At the DFT-PBEsol level, the (010) surface of AlGaPAs in Pmc21 (20.4 Å film) shows a surface energy of 0.62 J/m^2.

At the mBJ level, ScAlNb2O8 in C222 (remark: doubtful) shows an effective mass of electrons of 0.64 m_e.

At the DFT-PBEsol level, tetragonal BaAl4(100) surface in I4/mmm (4.5 Å film) shows a computed E_gap of 0.00 eV.

At the MACE-MPA-0+D3(BJ) (machine-learned potential) level, an atomically thin sheet of trigonal NiGa2S4 in P-3m1 (1 layer) (remark: not the ground state) shows an energy of cleavage of 0.32 J/m^2.

At the DFT (LDA) level, cubic NaLiSiH6(110) surface in F-43m (10.0 Å film) shows a VBM depth below vacuum of 4.72 eV.

According to MACE-MPA-0 (machine-learned potential), orthorhombic TiNbB2(010) surface in Amm2 (6.6 Å film) has a surface energy of 3.12 J/m^2.

At the HSE06+D3(BJ) level, trigonal InAlPAs in P3m1 shows a computed maximum gap around the Fermi energy of 1.511 eV and a computed highest occupied to lowest unoccupied eigenvalue gap of 1.511 eV.

According to RPBE, cubic Cr(110) surface in Im-3m (4.0 Å film) (remark: doubtful) has an average DOS within approximately ±0.2 eV of the Fermi level of 1.246 states/eV per atom.

At the DFT-PBEsol level, rhombohedral Sc2O3(11-20) surface in R-3 (8.1 Å film) shows a VBM depth below vacuum of 6.39 eV.

At the DFT-PBE level, tetragonal Ba2TiO4(001) surface in I4/mmm (13.5 Å film) shows a surface energy of 0.34 J/m^2.

According to PBE+D3(BJ), trigonal Hf4SeS7 in P3m1 has a mean atomic volume of 22.0 Å³/atom.

According to RPBE, triclinic MnSb4 in P-1 has a net magnetic moment μ of 0.62 μB/atom.

At the PET-MAD-S 1.6 (machine-learned potential) level, a sheet of ZrSnS2Se2 in Pm (1 layer) (remark: doubtful: it includes the strain energy of another functional's geometry) shows a formation enthalpy of -1.02 eV atom⁻¹.

According to HSE03, Ga5AlP3As3 in Pm has a computed E_gap of 1.71 eV.

According to DFT-PBE, a neutral Si monovacancy (VSi) (site 2 of 2) in trigonal NbSi2C3 in P3m1 (24-atom cell, from the pure elements) (remark: doubtful: it includes the strain energy of another functional's geometry) has a defect formation energy of 4.81 eV.

At the DFT-PBEsol level, wolframite-type ScTaO4 shows a computed smallest valence-to-conduction band gap at the same k-point of 4.139 eV.